Computed values

According to r2SCAN meta-GGA, In2SbAs (#8) has a formation energy per atom of -0.29 eV/atom.
At the rev-vdW-DF2 level, a sheet of PbZnSe2 shows a formation energy per atom of -0.33 eV/atom.
At the Stillinger-Weber (force field) level, Cd3Hg3S4Se2 (P1) (1 + 1 superlattice) shows a cell volume per atom of 25.9 Å³ per atom.
According to SevenNet-0 (machine-learned potential), Mo2NiPt (#10) ((2+2) SL) has a cell volume per atom of 14.4 Å³ per atom.
According to rev-vdW-DF2, Ge2Po2TeS (Pm) (1 + 1 superlattice) has a formation energy per atom of -0.04 eV/atom.
According to DFT (PBEsol), InAl2GaP2Sb2 (#1) has a cell volume per atom of 25.5 Å³ per atom.
At the DFT (PBEsol) level, HgSbAs (R3m) shows a cell volume per atom of 26.1 Å³ per atom.
At the DFT (PBEsol) level, Zr2TeSe (#26) ((1+1) SL) shows a formation energy per atom of -1.12 eV/atom.
According to r2SCAN+D3(BJ), a two-dimensional (2D) nanosheet of InSb2Se (180°-twisted bilayer, Sb-on-Se stacking) has a computed band gap Eg of 0.00 eV.
According to HSE06+BSE, Al2NbVO8 (#51) ((2+2) SL) has a binding energy of the first direct exciton of 1.550 eV, a lowest bright exciton energy of 3.422 eV and a BSE refractive index at 589 nm of 2.105.
According to SCAN+rVV10, Ni2ZnHgGa2 (#47) ((1+1) SL) (remark: doubtful: the average over energy may be far from the value at the Fermi level itself, and can even change the other way) has an electronic DOS in a window of about ±0.4 eV centered on the Fermi energy of 0.375 states/eV per atom.
According to r2SCAN meta-GGA, Nb2Ta2Co6AgIr (#160) ((1+1) SL) has a formation energy per atom of 0.06 eV/atom.